{"formula": "hexagonal Os", "sg": "P6_3/mmc, #194", "case": "freestanding nanowire (growth direction [10-10], diameter 0.87 nm), 20 atoms per repeat", "xc": "RPBE on rescaled r2SCAN geometries", "remark": "functionals differ widely on its moments", "density of states at the Fermi level [states/(eV atom)]": 1.66}
{"formula": "hexagonal TaN", "sg": "P-6m2, #187", "case": "freestanding nanowire (growth direction [2-1-10], diameter 0.75 nm), 12 atoms per repeat, as Ta6N6", "xc": "RPBE on rescaled r2SCAN geometries", "remark": "functionals differ widely on its moments", "density of states at the Fermi level [states/(eV atom)]": 0.655}
{"formula": "the aqueous oxidation of the Si-Si bond of Si(SiH3)(OH)F-SiH3 (a cluster model of silicon) by HO2⁻", "case": "3 further explicit waters, etchant at 1 mol/L, multistep oxidation", "xc": "r2SCAN-D4/SMD//B3LYP-D4", "remark": "this method missed its lab check", "Gibbs energy barrier at 25 °C (largest rise from the reactants or any minimum reached first) [kJ/mol]": 36.8, "log10 of the Eyring rate per bond in s⁻¹ (25 °C, 1 mol/L of etchant)": 6.3}
{"formula": "Cl substituting for Sc at the coincidence interface of Al3Sc(111) with Ti-terminated TiN(111)", "case": "one solute atom per 0.87 nm², matched at 1:4 surface cells, rotated by 0°, TiN strained by -3.4% and -3.4%", "xc": "DFT-PBEsol", "remark": "the same calculation in r2SCAN missed its lab check; an idealized interface, with no sites tried inside the TiN; the conductor would break within itself first", "Rice-Wang change in the work of separation per solute atom (negative if embrittling) (solute on the Al3Sc fracture surface) [eV]": -0.74}
{"formula": "GeCl⁻ formation by electron attachment to gas-phase GeOCl with loss of a neutral oxygen atom", "xc": "B2GP-PLYP-D3(BJ)//ωB97X-D3(BJ)", "remark": "not checked against measurements", "thermochemical threshold energy at 0 K [eV]": 2.62}
{"formula": "cubic Si", "sg": "Fd-3m, #227", "case": "in tension along [210], other stresses relaxed", "xc": "DFT-r2SCAN", "remark": "on a coarse k-mesh that may miss the band edges", "band gap (at r2SCAN's highest stress) [eV]": 0.00}
{"formula": "the gas-phase dissociative electron attachment e⁻ + SiOBr2 → SiOBr + Br⁻", "xc": "r2SCAN-D4//ωB97X-D3(BJ)", "remark": "not checked against measurements", "thermochemical threshold energy at 0 K [eV]": 0.18}
{"formula": "tetragonal AgHf", "sg": "P4/nmm, #129", "xc": "PBEsol + Boltzmann transport with electron-phonon scattering", "remark": "the same calculation in r2SCAN missed its lab check", "phonon-limited resistivity at 295 K (along a) [μΩ cm]": 13.0, "phonon-limited resistivity at 295 K (along c) [μΩ cm]": 17.7, "phonon-limited resistivity at 295 K (from the conductivity's mean over directions) [μΩ cm]": 14.2, "electron mean free path at 295 K, as ρλ over the phonon-limited resistivity [nm]": 9.24}
{"formula": "melt-quenched amorphous InGaZnO4 (quench rate 3 K/ps)", "case": "Ga atom (bonded to 4 O; 3.71 Å from the defect) at an O vacancy holding one H (charge -1; as H on metal; the missing O was bonded to 2 In and 1 Zn; nearest metals In at 1.8 Å, In at 1.8 Å, Zn at 2.0 Å, Ga at 3.0 Å and Ga at 3.4 Å)", "xc": "DFT-r2SCAN", "remark": "not checked against measurements; a learned potential made the glass; metals trap two of the electrons, and in HSE06 such forms are almost never as stable as charge +1; without the cell's charged background, about 0.2 eV higher per unit of positive charge; with the core hole its sign may differ", "initial-state Ga 1s binding-energy shift (relative to its element's mean in the defect-free film) [eV]": -0.21, "initial-state Ga 1s binding-energy shift (relative to the same atom without the defect) [eV]": -0.06}
{"formula": "CHC(CH)O* + O* → CHC(C)O* + OH* on Ru(10-15)", "xc": "optB88-vdW//rev-vdW-DF2", "remark": "the same calculation in rev-vdW-DF2 missed its lab check", "activation barrier from the separately adsorbed reactants [eV]": 1.64}
{"formula": "fluorinated (111) facet of bixbyite In2O3 carrying 3.4 F per square nanometre", "case": "reaction In(NMe2)* + F* + Ga(NMe2)3(g) → In(NMe2)2* + GaF(NMe2)2(g) at a top In atom (originally bonded to 3 O and 3 F), 1.78 nm² cell", "xc": "HSE06-D3(BJ)//r2SCAN+rVV10", "remark": "not checked against measurements; a state may be metastable", "reaction energy of the ligand's uptake [eV]": 0.34}
{"formula": "3C polytype of SiC (F-43m) with bismuth substituting for 3.12% of the carbon at a dopant density of 1.5×10²¹ cm⁻³", "case": "periodic array of neutral dopants, at the undoped r2SCAN lattice, no spin-orbit coupling", "xc": "HSE06 on r2SCAN geometries", "remark": "not checked against measurements", "shift on doping of the lowest level into which the conduction band edge splits [eV]": -0.732, "spectral weight of the lowest level into which the conduction band edge splits [%]": 31, "shift on doping of the second-lowest level into which the conduction band edge splits [eV]": 0.106, "spectral weight of the second-lowest level into which the conduction band edge splits [%]": 65}
{"formula": "OH-terminated amorphous Ta2O5 (4.7 OH nm⁻²)", "case": "reaction Ru(C6H6)(chd) → Ru(C6H6)* + chd (Ru(C6H6)(chd) = (benzene)(1,3-cyclohexadiene)ruthenium), 1.27 nm² cell", "xc": "r2SCAN+rVV10", "remark": "this method missed its lab check on barriers; a lower path may exist; one patch of a glass that a learned potential made; the saddle may be that of another motion; the slab has a lower form", "activation barrier (from the adsorbed state) [eV]": 2.46, "transition-state energy (relative to the separated reactants) [eV]": 1.22}
{"formula": "(0001)-oriented crystalline SiO2 (α-quartz) with 9.7 geminal surface hydroxyls per nm²", "case": "C atom (in C12H31N4W; bonded to N and 3 C; one of 2 alike) of reacted W(NtBu)2(NMe2)2 (turned into C12H31N4W (with H from the slab, on O)), coverage 0.70 per nm²", "xc": "r2SCAN ΔSCF on r2SCAN+rVV10 geometries", "remark": "its lab check passed, but had no case like this; other products may be lower", "core-level C 1s binding energy (from the vacuum level of the adsorbate-free surface, calibrated to one measured line) [eV]": 291.27}
{"formula": "gaseous AuCl(C2H4)", "xc": "PBE0-D3(BJ)", "Au-Cl distance (centre to ligand) [Å]": 2.237, "Au-C distance (centre to ligand) [Å]": 2.140, "intrinsic atomic orbital charge on the central Au [e]": 0.59, "Bader charge on the central Au [e]": 0.34}
{"formula": "near-interface oxygen vacancy in a-HfO2/a-Al2O3", "case": "3.1 Å into the amorphous Al2O3 from interface 2, at a site bonded to 3 Al, Fermi level at the VBM of amorphous HfO2, against O2 molecules", "xc": "DFT-r2SCAN", "remark": "one site in one model; not checked against measurements", "formation energy (charge +1) [eV]": 3.58, "formation energy (charge 0) [eV]": 6.48}
{"formula": "amorphous Ga-Zn oxide (Ga:Zn = 1:2)", "case": "O atom (bonded to 1 Ga and 3 Zn at 1.84 to 2.20 Å), defect-free, quenched sample 1", "xc": "HSE06 on r2SCAN geometries", "remark": "such values missed their lab check; a learned potential made the glass; the sign means little, as η is near 1", "quadrupole coupling C_Q of ¹⁷O [MHz]": -3.50}
{"formula": "W(110) (clean surface)", "case": "reaction Hf(MeCp)2Me(OMe) → Hf(MeCp)2(OMe)* + Me* (Hf(MeCp)2Me(OMe) = methoxo(methyl)bis(methylcyclopentadienyl)hafnium) at a full inhibitor layer of trimethoxy(propyl)silane (bound by Si(nPr)(OMe)3 → SiC5H13O2* + CH2O* + ½ H2; 2.0 per nm²), 1.48 nm² cell", "xc": "rev-vdW-DF2//r2SCAN+rVV10", "remark": "not checked against measurements; a product has no bond to the surface, and might desorb; the inhibitors move aside, over an unknown barrier", "reaction energy (from the separated reactants to the adsorbed products) [eV]": -0.12}
{"formula": "amorphous mixed oxide of indium, gallium and zinc in the atomic proportions 1:3:6", "case": "Ga atom (bonded to 4 O; 3.18 Å from the defect) at interstitial H (charge -1; as H on metal; nearest metals Zn at 1.7 Å, In at 1.9 Å, Zn at 2.8 Å, Zn at 2.9 Å and Zn at 3.2 Å)", "xc": "DFT-r2SCAN", "remark": "not checked against measurements; a learned potential made the glass; usually not the lowest form at this charge; without the cell's charged background, about 0.2 eV higher per unit of positive charge; with the core hole its sign may differ", "initial-state Ga 1s binding-energy shift (relative to its element's mean in the defect-free film) [eV]": -0.22, "initial-state Ga 1s binding-energy shift (relative to the same atom without the defect) [eV]": -0.10}
{"formula": "gas-phase reaction YBr3 → YBr2 + Br", "xc": "a collision-limit estimate on PBE0-D3(BJ)", "remark": "not checked against measurements", "log10 of an upper bound on the high-pressure rate constant in s⁻¹ (200 °C)": -32.2, "log10 of an upper bound on the high-pressure rate constant in s⁻¹ (300 °C)": -23.6, "log10 of an upper bound on the high-pressure rate constant in s⁻¹ (400 °C)": -17.5}
{"formula": "formation of F⁺ and TaF4(CO) by cleavage of the rearranged molecular ion TaF5(CO)⁺ in the gas phase", "xc": "ωB97M-V//ωB97X-D3(BJ)", "remark": "not checked against measurements", "dissociation energy at 0 K [eV]": 11.89}
{"formula": "gaseous RuF2Cl2", "case": "name: dichlorodifluororuthenium", "xc": "ωB97M-V//ωB97X-D3(BJ)", "remark": "not checked against measurements; a ground state's spin is unsure", "vertical ionization energy [eV]": 10.63, "adiabatic ionization energy [eV]": 10.32, "vertical electron affinity [eV]": 3.31, "adiabatic electron affinity [eV]": 4.65}
{"formula": "an isolated pair of neutral V and Zn atoms", "case": "lowest electronic state found, spin-unrestricted", "xc": "scalar-relativistic r2SCAN", "expectation value of S² (0.25 Å apart)": 3.76, "expectation value of S² (0.3 Å apart)": 3.76, "expectation value of S² (0.35 Å apart)": 3.76, "expectation value of S² (0.4 Å apart)": 3.76, "expectation value of S² (0.45 Å apart)": 0.75, "expectation value of S² (0.5 Å apart)": 3.77}
{"formula": "scission of NiI* into Ni* and I* on a NiAl(110) surface exposing both Al and Ni", "xc": "rev-vdW-DF2", "Ni-I distance in the transition state (breaking bond) [Å]": 4.29, "magnitude of the transition state's imaginary frequency (rigid slab) [cm-1]": 11, "net Bader charge on the adsorbate in the transition state [e]": -1.09, "zero-point correction to the forward barrier [eV]": -0.01}
{"formula": "gas-phase dissociative electron attachment e⁻ + AlH3(PMe3) → AlH2(PMe3) + H⁻", "xc": "B2GP-PLYP-D3(BJ)//ωB97X-D3(BJ)", "remark": "not checked against measurements", "thermochemical threshold energy at 0 K [eV]": 3.03}
{"formula": "clean silicon (001) 2×1 surface with one phosphorus atom just beneath the site", "case": "reaction Si2H6(g) → Si2H5* + H* (dissociative adsorption) at the two atoms of one dimer (bare Si and bare Si), 2.36 nm² cell", "xc": "transition-state theory on RPBE//r2SCAN+rVV10", "remark": "r2SCAN+rVV10 missed its lab check on barriers", "log10 of the rate of crossing the barrier in s⁻¹ (from the gas at 1 Torr, per free site, 400 °C)": -1.6, "log10 of the rate of crossing the barrier in s⁻¹ (from the gas at 1 Torr, per free site, 600 °C)": -0.7, "log10 of the rate of crossing the barrier in s⁻¹ (from the gas at 1 Torr, per free site, 800 °C)": -0.1, "log10 of the rate of crossing the barrier in s⁻¹ (from the gas at 1 Torr, per free site, 1000 °C)": 0.4}
{"formula": "slab model of the tetragonal Hf0.5Zr0.5O2 (112) surface (P42/nmc, free-standing, 8 cation layers)", "case": "indexed on a 3.6 × 3.6 × 5.2 Å cell, Hf and Zr in alternate planes, with 2 H2O taken up on each face per 37 Å² cell", "xc": "r2SCAN on r2SCAN+rVV10 geometries", "remark": "the same calculation in r2SCAN+rVV10 missed its lab check; it may have no barrier to the lower form; rough, as the bare film leaves this phase; only metastable", "energy change from the bare film (per H2O taken up, negative if favorable) [eV]": -1.515}
{"formula": "gas-phase dissociative ionization e⁻ + Zn(NHMe)2 → Zn(NHMe) + NHMe⁺ (rearranged) + 2 e⁻", "xc": "CCSD(T)//ωB97X-D3(BJ)", "remark": "not checked against measurements", "thermochemical threshold energy at 0 K [eV]": 9.42}
{"formula": "amorphous mixed oxide of indium, gallium and zinc in the atomic proportions 1:1:2", "case": "O atom (bonded to 2 In and 2 Zn at 1.92 to 2.18 Å), defect-free, quenched sample 5", "xc": "r2SCAN with semicore states", "remark": "such values missed their lab check; a learned potential made the glass", "quadrupole coupling C_Q of ¹⁷O [MHz]": -2.34}
{"formula": "C2H5* dissociation into C2H4* and H* on the Si-terminated C49-TiSi2(021) surface (a < c < b)", "xc": "harmonic transition-state theory on optB88-vdW//rev-vdW-DF2", "remark": "the same calculation in rev-vdW-DF2 missed its lab check on barriers", "log10 of the forward rate constant in s⁻¹ (200 °C)": -3.3, "log10 of the forward rate constant in s⁻¹ (300 °C)": -0.5, "log10 of the forward rate constant in s⁻¹ (400 °C)": 1.4, "log10 of the backward rate constant in s⁻¹ (300 °C, per site at unit coverages)": 2.5}
{"formula": "polar orthorhombic (Pca21) ZrO2 with Si on 6.25% of the cation sites and Ce on 6.25% of the cation sites", "case": "stress-free, one quasi-random Zr28Si2Ce2O64 cell", "xc": "r2SCAN+rVV10", "remark": "not checked against measurements", "Hill bulk modulus [GPa]": 179, "Hill shear modulus [GPa]": 86}
{"formula": "Al(N(CH3)2)2Cp adsorbed on Al-terminated RuAl(100)", "xc": "optB88-vdW//rev-vdW-DF2", "remark": "the same calculation in rev-vdW-DF2 missed its lab check on binding energies", "harmonic free energy of adsorption at 10 Pa (200 °C) [eV]": -1.49, "harmonic free energy of adsorption at 10 Pa (300 °C) [eV]": -1.13, "harmonic free energy of adsorption at 10 Pa (400 °C) [eV]": -0.77}